Computed values

Within HSE06, PtPbO4 [No. 65] (on the lattice of SnPtO4) (remark: doubtful) is found to have a calculated band gap of 0.5 eV.

Mg2Ge2PBi3 [C2] (+6.75% shear strain between [001] and [010]) was studied in SOGGA, where its energy relative to the unstrained cell equals -2.232 meV/atom and its shear stress equals 0.437 GPa.

Within r²SCAN, VNbO5 [No. 62] is found to have a volume of 16 Å³ per atom.

ordered Cs2S0.5Se0.5 [No. 166] was studied in LDA, where its electron effective mass equals 0.32 electron masses.